First-principles data

At the PBEsol ΔSCF on r2SCAN+rVV10 geometries level, a surface Al atom (bonded to 3 O, and to F of the adsorbate; 0.7 Å above the adsorbate-free surface's top heavy atom) beside reacted CF2 (split into CF (on Al and O) and F (on Al)) on bare α-Al2O3(0001) (coverage 0.73 per nm²) (remark: its lab check passed, but had no case like this; its calibration, in a metal, may not carry over; other products may be lower) shows an Al 2p3/2 binding energy (referenced to the vacuum level of the adsorbate-free surface, calibrated to one measured line) of 78.90 eV.